[r2SCAN+rVV10] amorphous Al2O3 bearing 7.2 OH per nm², with adsorbed SiH2Cl2, molecular adsorbate, areal density 0.90 nm⁻² (remark: one small patch, and a learned potential made the glass; the surface is metastable, as it has a lower form; a bond of the surface opens): shortest bond from adsorbate Si to surface O = 1.87 Å, shortest H···Cl hydrogen-bond distance (surface O-H donor) = 2.15 Å, maximum change in Si–Cl bond length upon adsorption = 0.268 Å, maximum change in Si–H bond length upon adsorption = 0.002 Å